| Crystal | Theory | Remark | Mean coordination | Mean bond length [Å] | Formation energy [eV/atom] | Pressure [GPa] |
|---|---|---|---|---|---|---|
| amorphous B0.46C0.54 (density 2.838 g/cm³) | r²SCAN+rVV10 | a learned potential made the glass | 4.296 | 1.619 | 0.427 | 13.449 |